DFT results

Formula	System	Method	Remark	Result
reduced-density amorphous InGaZnO$_{4}$ (ρ = 5.24 g cm⁻³)	Zn atom (with a share of the trapped electrons; neighbours O at 1.94 and 2.07 Å; nearest metal Ga at 2.51 Å; 1.57 Å from the defect) at an O vacancy (charge 0; the missing O was bonded to 1 In, 1 Ga and 1 Zn; nearest metals Zn at 1.6 Å, Ga at 1.8 Å, In at 2.5 Å, Zn at 2.6 Å and In at 3.1 Å)	HSE06 on r²SCAN geometries	such values missed their lab check; a learned potential made the glass	C_Q(⁶⁷Zn) 34.7 MHz; quadrupolar asymmetry parameter η$_{Q}$ 0.86
a-InGaZnO (In:Ga:Zn = 1:3:2)	Zn atom (bonded to 5 O; 3.95 Å from the defect) at an O vacancy (charge +2; the missing O was bonded to 1 In and 2 Ga; nearest metals Ga at 2.2 Å, In at 2.6 Å, Ga at 3.0 Å, Zn at 3.4 Å and In at 3.5 Å)	DFT (r2SCAN)	such values missed their lab check; a learned potential made the glass; includes a lasting rearrangement of the glass	C_Q(⁶⁷Zn) -25.5 MHz; quadrupolar asymmetry parameter η$_{Q}$ 0.58
a-InGaZnO (In:Ga:Zn = 1:1:2)	Zn atom (with a share of the trapped electrons; neighbours O at 1.94, 2.02 and 2.17 Å; nearest metal In at 2.63 Å; 2.33 Å from the defect) at interstitial H (charge -1; as a hydroxyl; nearest metals Zn at 2.3 Å, Zn at 2.4 Å, In at 2.5 Å, Zn at 2.8 Å and Zn at 3.1 Å)	HSE06 on r²SCAN geometries	such values missed their lab check; a learned potential made the glass; metals trap two of the electrons, and in HSE06 such forms are almost never as stable as charge +1	C_Q(⁶⁷Zn) 23.1 MHz; quadrupolar asymmetry parameter η$_{Q}$ 0.38
a-InZnO (In:Zn = 1:3)	Zn atom (bonded to 4 O at 1.93 to 2.04 Å) (the lower in coupling of 2 such), defect-free, quenched sample 4	r²SCAN with semicore states	such values missed their lab check; a learned potential made the glass	C_Q(⁶⁷Zn) 19.2 MHz
a-InGaZnO (In:Ga:Zn = 3:1:1)	Zn atom (bonded to 4 O; 2.78 Å from the defect) (the higher in coupling of 2 such) at an O vacancy holding two H (charge 0; as two H on metals; the missing O was bonded to 1 In and 3 Zn; nearest metals Zn at 1.9 Å, Zn at 2.1 Å, In at 2.1 Å, Zn at 2.8 Å and Zn at 3.3 Å)	LAK on r²SCAN geometries	such values missed their lab check; a learned potential made the glass	C_Q(⁶⁷Zn) 27.4 MHz
a-InGaZnO (In:Ga:Zn = 3:1:2)	Zn atom (bonded to 4 O; 3.44 Å from the defect) at interstitial H (charge +1; as a hydroxyl; nearest metals In at 2.6 Å, In at 2.6 Å, In at 2.7 Å, In at 3.1 Å and In at 3.3 Å)	HSE06 on r²SCAN geometries	such values missed their lab check; a learned potential made the glass	C_Q(⁶⁷Zn) 18.5 MHz
a-InZnO (In:Zn = 1:1)	Zn atom (bonded to 4 O and 1 H; to 4 O without the defect; 1.93 Å from the defect) at an O vacancy holding one H (charge +1; as H on metal; the missing O was bonded to 1 In and 3 Zn; nearest metals Zn at 1.9 Å, In at 1.9 Å, Zn at 2.1 Å, Zn at 2.6 Å and Zn at 3.3 Å)	DFT (r2SCAN)	such values missed their lab check; a learned potential made the glass	C_Q(⁶⁷Zn) 18.5 MHz; quadrupolar asymmetry parameter η$_{Q}$ 0.67
a-GaZnO (Ga:Zn = 1:2)	Zn atom (bonded to 4 O at 1.94 to 2.14 Å), defect-free, quenched sample 2	r²SCAN with semicore states	such values missed their lab check; a learned potential made the glass	C_Q(⁶⁷Zn) 26.5 MHz
a-InGaZnO (In:Ga:Zn = 4:2:3)	Zn atom (bonded to 4 O; to 5 O without the defect; 1.87 Å from the defect) at an O vacancy (charge 0; the missing O was bonded to 2 In, 1 Ga and 1 Zn; nearest metals In at 1.7 Å, Zn at 1.9 Å, In at 2.5 Å, Ga at 2.6 Å and Zn at 3.5 Å)	LAK on r²SCAN geometries	such values missed their lab check; a learned potential made the glass; it may ionize in a larger cell	C_Q(⁶⁷Zn) -8.8 MHz
a-InGaZnO (In:Ga:Zn = 1:3:6)	Zn atom (bonded to 4 O at 1.91 to 2.03 Å), defect-free, quenched sample 4	HSE06 on r²SCAN geometries	such values missed their lab check; a learned potential made the glass	C_Q(⁶⁷Zn) 23.9 MHz
a-InGaZnO (In:Ga:Zn = 1:1:4)	Zn atom (bonded to 4 O; 3.26 Å from the defect) at interstitial H (charge -1; as a hydroxyl; nearest metals Zn at 2.2 Å, Zn at 2.7 Å, In at 2.7 Å, Zn at 2.7 Å and Zn at 2.8 Å)	DFT (r2SCAN)	such values missed their lab check; a learned potential made the glass; it may ionize in a larger cell; metals trap two of the electrons, and in HSE06 such forms are almost never as stable as charge +1	C_Q(⁶⁷Zn) -10.7 MHz; quadrupolar asymmetry parameter η$_{Q}$ 0.60
a-InGaZnO (In:Ga:Zn = 2:1:1)	Zn atom (bonded to 4 O at 1.94 to 2.02 Å), defect-free, quenched sample 6	r²SCAN with semicore states	such values missed their lab check; a learned potential made the glass	C_Q(⁶⁷Zn) -15.8 MHz
a-GaZnO (Ga:Zn = 1:1)	Zn atom (neighbours O at 1.91, 1.94 and 2.03 Å; H at 1.64 Å; nearest metal Zn at 2.99 Å; 1.64 Å from the defect) at an O vacancy holding one H (charge -1; as H on metal; the missing O was bonded to 2 Ga and 2 Zn; nearest metals Ga at 1.3 Å, Zn at 1.8 Å, Zn at 2.1 Å, Zn at 3.2 Å and Zn at 3.4 Å)	DFT (r2SCAN)	such values missed their lab check; a learned potential made the glass; metals trap two of the electrons, and in HSE06 such forms are almost never as stable as charge +1	C_Q(⁶⁷Zn) 16.4 MHz; quadrupolar asymmetry parameter η$_{Q}$ 0.82
amorphous In-Ga-Zn oxide (In:Ga:Zn = 5:1:6)	Zn atom (bonded to 4 O; 2.28 Å from the defect) at an O vacancy holding two H (charge +2; as one H on metal and a hydroxyl; the missing O was bonded to 1 In and 3 Zn; nearest metals Zn at 1.8 Å, In at 2.0 Å, Zn at 2.4 Å, Zn at 2.4 Å and In at 3.6 Å)	DFT (r2SCAN)	such values missed their lab check; a learned potential made the glass; includes a lasting rearrangement of the glass	C_Q(⁶⁷Zn) 25.6 MHz; quadrupolar asymmetry parameter η$_{Q}$ 0.33
a-InGaZnO (In:Ga:Zn = 2:2:1)	Zn atom (bonded to 4 O; 3.46 Å from the defect) at interstitial H (charge -1; as H on metal; nearest metals Zn at 1.7 Å, Ga at 1.7 Å, Ga at 3.1 Å, Ga at 3.4 Å and Zn at 3.5 Å)	DFT (r2SCAN)	such values missed their lab check; a learned potential made the glass; usually not the lowest form at this charge	C_Q(⁶⁷Zn) 31.6 MHz; quadrupolar asymmetry parameter η$_{Q}$ 0.50
amorphous Ga-Zn oxide (Ga:Zn = 1:5)	Zn atom (bonded to 4 O at 1.94 to 2.02 Å), defect-free, quenched sample 1	HSE06 on r²SCAN geometries	such values missed their lab check; a learned potential made the glass	C_Q(⁶⁷Zn) -13.6 MHz
amorphous In-Ga-Zn oxide (In:Ga:Zn = 2:1:2)	Zn atom (bonded to 4 O; 2.49 Å from the defect) at an O vacancy holding two H (charge 0; as two H on metals; the missing O was bonded to 3 In and 1 Ga; nearest metals Ga at 1.9 Å, In at 2.3 Å, In at 2.6 Å, In at 2.6 Å and Ga at 3.3 Å)	HSE06 on r²SCAN geometries	such values missed their lab check; a learned potential made the glass	C_Q(⁶⁷Zn) 29.1 MHz